Simulation summary

Crystal & Space group & System & Method & Remark & Emission width at 0 K (electron capture at charge +1) [eV] \\
\hline
monoclinic HfO2 & P21/c & Co on Hf's site, net spin 2 μB at charge +1 and 3 μB at charge 0, in a metastable form at charge 0 & HSE06 hybrid DFT & the same atoms are lower as another defect; the spin is unsure; a lower electronic state was found; such values missed their lab check & 0.56 \\